{"compound": "Zr4Ni2S", "space_group": "C2/m", "method": "DFT-r2SCAN", "mean Zr Bader volume [Å^3]": 16.6, "mean Ni Bader volume [Å^3]": 20.6, "mean S Bader volume [Å^3]": 20.4}
{"compound": "Y₄PtTe₃", "space_group": "Cmmm, #65", "method": "r2SCAN+rVV10", "real relative permittivity (n² − k²) at 633 nm": 6.2, "dielectric loss factor ε″ at 633 nm wavelength": 5.2}
{"compound": "Cr5Ir", "space_group": "P4/mmm", "method": "r2SCAN + spin-orbit coupling", "orbital moment μ_L of Ir for spins parallel to the c axis [μB]": -0.144, "orbital magnetic moment of iridium with spins along [110] [μB]": -0.138}
{"compound": "LaPdF₆", "space_group": "Fm3̄m, #225", "method": "DFT-r2SCAN", "energy above the ground-state hull [meV/atom]": 149, "atomization energy per atom [eV atom⁻¹]": 4.51, "ρ [g/cc]": 3.65}
{"compound": "SrSnF₄", "space_group": "P4/mmm, #123", "method": "r2SCAN shifted to the HSE06 gap", "direct absorption onset at α = 1 μm⁻¹ [eV]": 5.41, "computed excess of the optical onset over the energy gap [eV]": 1.26, "direct absorption onset at α = 10 μm⁻¹ [eV]": 5.50, "coefficient of direct absorption for 589 nm light [per μm]": 0.00, "limiting efficiency of a 0.5-micrometre-thick solar cell based on the direct absorption spectrum [%]": 0.0}
{"compound": "SrCu₄Ag", "space_group": "Cmmm, #65", "method": "DFT-r2SCAN", "electric field gradient V_zz at Sr [×10²¹ V/m²]": 5.86, "quadrupole asymmetry parameter for strontium": 0.56, "Sr quadrupolar coupling magnitude [MHz]": 43.2, "highest pure quadrupole resonance frequency of strontium [MHz]": 7.01, "electric field gradient V_zz at Ag [×10²¹ V/m²]": -13.3, "quadrupole asymmetry parameter for silver": 0.68}
{"compound": "NiRhPtZn", "space_group": "I-4m2", "method": "DFT-r2SCAN", "volume [Å³/atom]": 13}
{"compound": "wurtzite CuI", "space_group": "P6₃mc, #186", "method": "r2SCAN+rVV10", "splitting of the top two valence bands [eV]": 0.00}